## CsCeCr2O8 [C2/m]
r2SCAN+U results
conduction-band density-of-states effective mass: 2.1 mₑ
effective density of states in the conduction band at 300 K: 7.5e+19 per cm³
E(next same-spin CB) − E(lowest CB): 0.08 eV
exchange splitting between the conduction band minima of the two spin channels: 0.03 eV
m<sub>h</sub>* (DOS): 28 mₑ
effective DOS N<sub>v</sub> (T = 300 K): 3.7e+21 per cm³

## Sr<sub>6</sub>Ir<sub>5</sub>O<sub>15</sub> [R32, no. 155]
r²SCAN results
conduction-band density-of-states effective mass: 8.4 mₑ
effective density of states in the conduction band at 300 K: 6.1e+20 per cm³
E(next same-spin CB) − E(lowest CB): 0.19 eV
exchange splitting between the conduction band minima of the two spin channels: 0.25 eV
hole mass: 9.5 mₑ
m<sub>h</sub>* (DOS): 8.9 mₑ

## Sr2SmNbO6 [P21/c]
r²SCAN results
conduction-band density-of-states effective mass: 0.91 mₑ
effective density of states in the conduction band at 300 K: 2.2e+19 per cm³
E<sub>CB2</sub> − E<sub>CB1</sub>: 0.08 eV
hole mass: 6.2 mₑ
m<sub>h</sub>* (DOS): 14 mₑ
effective DOS N<sub>v</sub> (T = 300 K): 1.3e+21 per cm³

## Na<sub>3</sub>Ca<sub>2</sub>NbSe<sub>6</sub> [C2/m, no. 12]
r2SCAN+rVV10 results
conduction-band density-of-states effective mass: 1.8 mₑ
effective density of states in the conduction band at 300 K: 6.1e+19 per cm³
E<sub>CB2</sub> − E<sub>CB1</sub>: 0.14 eV
hole mass: 0.72 mₑ
m<sub>h</sub>* (DOS): 1.2 mₑ
effective DOS N<sub>v</sub> (T = 300 K): 3.3e+19 per cm³

## CsBaSb [P6<sub>3</sub>/mmc, no. 194]
r2SCAN+rVV10 results
conduction-band density-of-states effective mass: 0.49 mₑ
effective density of states in the conduction band at 300 K: 8.5e+18 per cm³
E<sub>CB2</sub> − E<sub>CB1</sub>: 0.22 eV
hole mass: 0.21 mₑ
m<sub>h</sub>* (DOS): 0.22 mₑ
effective DOS N<sub>v</sub> (T = 300 K): 2.6e+18 per cm³

## K<sub>2</sub>SO<sub>3</sub> [P-3m1, no. 164]
r²SCAN results
conduction-band density-of-states effective mass: 3.4 mₑ
effective density of states in the conduction band at 300 K: 1.6e+20 per cm³
E<sub>CB2</sub> − E<sub>CB1</sub>: 0.45 eV
hole mass: 8.9 mₑ
m<sub>h</sub>* (DOS): 9.5 mₑ
effective DOS N<sub>v</sub> (T = 300 K): 7.3e+20 per cm³

## La<sub>6</sub>CmO<sub>12</sub> [R-3, no. 148]
r²SCAN results
conduction-band density-of-states effective mass: 4.1 mₑ
effective density of states in the conduction band at 300 K: 2.1e+20 per cm³
E(next same-spin CB) − E(lowest CB): 0.00 eV
exchange splitting between the conduction band minima of the two spin channels: 1.65 eV
hole mass: 7.4 mₑ
m<sub>h</sub>* (DOS): 14 mₑ

## Li2B4O7 [I41cd]
r²SCAN results
conduction-band density-of-states effective mass: 0.68 mₑ
effective density of states in the conduction band at 300 K: 1.4e+19 per cm³
E<sub>CB2</sub> − E<sub>CB1</sub>: 0.85 eV
hole mass: 8.6 mₑ
m<sub>h</sub>* (DOS): 11 mₑ
effective DOS N<sub>v</sub> (T = 300 K): 9.6e+20 per cm³

## wurtzite CdTe
r2SCAN+rVV10 results
conduction-band density-of-states effective mass: 0.097 mₑ
effective density of states in the conduction band at 300 K: 7.6e+17 per cm³
E<sub>CB2</sub> − E<sub>CB1</sub>: 0.70 eV
hole mass: 0.85 mₑ
m<sub>h</sub>* (DOS): 1.3 mₑ
effective DOS N<sub>v</sub> (T = 300 K): 3.8e+19 per cm³
experimental value: CdTe (zincblende, F-43m): hole mass = 0.66 m_e

## Ba2V2O7 [C2/m]
r²SCAN results
conduction-band density-of-states effective mass: 7.3 mₑ
effective density of states in the conduction band at 300 K: 5e+20 per cm³
E<sub>CB2</sub> − E<sub>CB1</sub>: 0.00 eV
hole mass: 4.4 mₑ
m<sub>h</sub>* (DOS): 4.7 mₑ
effective DOS N<sub>v</sub> (T = 300 K): 2.6e+20 per cm³

## K<sub>4</sub>AgAt<sub>3</sub> [Cmmm, no. 65]
r2SCAN+rVV10 results
conduction-band density-of-states effective mass: 0.63 mₑ
effective density of states in the conduction band at 300 K: 1.3e+19 per cm³
E<sub>CB2</sub> − E<sub>CB1</sub>: 0.90 eV
hole mass: 1.8 mₑ
m<sub>h</sub>* (DOS): 2.8 mₑ
effective DOS N<sub>v</sub> (T = 300 K): 1.2e+20 per cm³

## KFe<sub>2</sub>PdCl<sub>8</sub> [C2/m, no. 12]
r2SCAN+U+rVV10 results
conduction-band density-of-states effective mass: 16 mₑ
effective density of states in the conduction band at 300 K: 1.7e+21 per cm³
E(next same-spin CB) − E(lowest CB): 0.00 eV
hole mass: 3.8 mₑ
m<sub>h</sub>* (DOS): 7.4 mₑ
effective DOS N<sub>v</sub> (T = 300 K): 5e+20 per cm³